Crystal, System, Method, Remark, Result
the aqueous cleavage of the B-N bond of B(NH2)(OH)-NHB(NH2)2 (a cluster model of boron nitride) by water, "3 further explicit waters, in pure water, associative path", ωB97M-V/C-PCM//B3LYP-D4, this method missed its lab check, "ΔG‡ at 25 °C (maximum rise in G from the reactants or any prior minimum) 90.5 kJ mol⁻¹; log10 k (Eyring, per bond, k in s⁻¹, 25 °C, pure water) -3.1"
cleavage of the Si-N bond in Si(NH₂)(OH)₂-NH₂ (Si3N4 cluster model) by aqueous F⁻ in the presence of NH₄⁺, "3 additional explicit water molecules, 1 M preassociated etchant, associative pathway", DLPNO-CCSD(T)/CBS//B3LYP-D4 plus ωB97M-V/SMD solvation, this method missed its lab check; ωB97M-V's Si-N barriers are far below those from measured etch rates, ΔG‡ at 25 °C (maximum rise in G from the reactants or any prior minimum) 46.1 kJ mol⁻¹; log10 of the Eyring rate constant per bond (s⁻¹) at 25 °C and 1 M preassociated etchant 4.7
aqueous-phase attack of the OH⁻ ion that cleaves the Si–N bond of SiF₃-NHSi(NH₂)₃ (a cluster representing silicon nitride), "microsolvated by 3 extra waters, 1 mol/L etchant, associative route, not the most favorable path found", ωB97M-V/SMD//B3LYP-D4, this method missed its lab check; ωB97M-V's Si-N barriers are far below those from measured etch rates, ΔG‡ at 25 °C (maximum rise in G from the reactants or any prior minimum) 66.7 kJ mol⁻¹
breaking of the Si-N bond by F⁻(aq) in silicon nitride modeled as the cluster Si(NH₂)₂(OH)-NHSiH₃, "microsolvated by 4 extra waters, 1 mol/L etchant, associative route, not the most favorable path found", ωB97M-V/SMD//B3LYP-D4, this method missed its lab check; ωB97M-V's Si-N barriers are far below those from measured etch rates, ΔG‡ at 25 °C (maximum rise in G from the reactants or any prior minimum) 82.5 kJ mol⁻¹
aqueous-phase reaction of GeH₃-OH with water that breaks the Ge–O bond, "associative mechanism, in pure water, 3 extra water molecules treated explicitly", ωB97M-V/SMD//B3LYP-D4, this method missed its lab check, "ΔG‡ at 25 °C (maximum rise in G from the reactants or any prior minimum) 99.7 kJ mol⁻¹; log10 k (Eyring, per bond, k in s⁻¹, 25 °C, pure water) -4.7"
"aqueous cleavage of the Si-Ge bond of Si(OH)-Ge at a corner of a ten-atom cage cut from silicon and capped with H, as on a (111) face, with Si elsewhere (a cluster model of SiGe) by HF2⁻", "1 M etchant, 3 more waters treated explicitly, associative channel", ωB97M-V/C-PCM//B3LYP-D4, "this method missed its lab check; rough, as its top isn't a saddle; ωB97M-V's barriers for Ge and SiGe are far above those from measured etch rates", "ΔG‡ at 25 °C (maximum rise in G from the reactants or any prior minimum) 51.3 kJ mol⁻¹; log10 k (Eyring, per bond, k in s⁻¹, 25 °C, 1 M etchant) 3.8"
OH⁻-induced splitting of the Si–Si linkage in SiF₃-SiH₃ (a molecular model of silicon) in water with N(CH₃)₄⁺ present, "3 additional explicit water molecules, 1 M preassociated etchant, associative pathway", ωB97M-V/C-PCM//B3LYP-D4, this method missed its lab check, ΔG‡ at 25 °C (maximum rise in G from the reactants or any prior minimum) 76.7 kJ mol⁻¹; log10 of the Eyring rate constant per bond (s⁻¹) at 25 °C and 1 M preassociated etchant -0.6
Si–C bond cleavage by HF in the low-k organosilicate cluster model Si(OH)₃-CH₃ in aqueous solution, "microsolvated by 4 extra waters, 1 mol/L etchant, associative route, not the most favorable path found", LC-ωPBE-D3(BJ)/SMD//B3LYP-D4, this method missed its lab check, ΔG‡ at 25 °C (maximum rise in G from the reactants or any prior minimum) 171.8 kJ mol⁻¹
aqueous reaction of two HF cleaving the Si-C bond of the SiC-or-SiCO cluster model Si(OH)F₂-CH₂SiH₃, "3 more waters included explicitly, 1 mol dm⁻³ etchant with its components already associated, proceeds associatively, not by the lowest path found", r²SCAN-D4/SMD//B3LYP-D4, this method missed its lab check, ΔG‡ at 25 °C (maximum rise in G from the reactants or any prior minimum) 127.5 kJ mol⁻¹
"Sn-O bond cleavage of the Sn(OH)₃-OZn(OH)(H₂O)₂ cluster for an oxide of In, Ga, Zn or Sn such as IGZO or ITO, by H₃PO₄ in aqueous solution", "3 additional explicit water molecules, 1 M etchant, pathway in which the metal first binds the incoming group", ωB97M-V/SMD//B3LYP-D4, "this method missed its lab check; the metal has fewer neighbors than in many solids, so may react far more easily than its film; the metal may hold too few waters; ωB97M-V's barriers on metals are below measured ones; forms with a further bridge, which can be much lower, were left out", "ΔG‡ at 25 °C (maximum rise in G from the reactants or any prior minimum) 42.2 kJ mol⁻¹; log10 k (Eyring, per bond, k in s⁻¹, 25 °C, 1 M etchant) 5.4"
H2O attack on the Si–Si bond of the silicon model cluster SiH₃–SiH₃ in aqueous solution, "extra explicit H2O: 4, medium: pure water, mechanism: direct with no adduct, not the lowest path found", r²SCAN-D4/SMD//B3LYP-D4, this method missed its lab check, ΔG‡ at 25 °C (maximum rise in G from the reactants or any prior minimum) 125.0 kJ mol⁻¹
aqueous cleavage of the Ge-Ge bond of GeH3-GeH3 (a cluster model of germanium) by HF2⁻ with NH4⁺, "extra explicit H2O: 3, etchant: 1 M and preassociated, path: direct, adduct-free, not the lowest found", ωB97M-V/C-PCM//B3LYP-D4, "this method missed its lab check; rough, as a constrained structure stands in for a saddle; ωB97M-V's barriers for Ge and SiGe are far above those from measured etch rates", ΔG‡ at 25 °C (maximum rise in G from the reactants or any prior minimum) 159.3 kJ mol⁻¹